Simulation summary

We ran HSE12 on AlGa₃AsSb₃ in Pmm2 (remark: doubtful: it includes the strain energy of another functional's geometry) and found that its Ga₄AsSb₃–Al₄AsSb₃ mixing energy (Pmm2 endmembers as reference) is -7.056 meV/atom.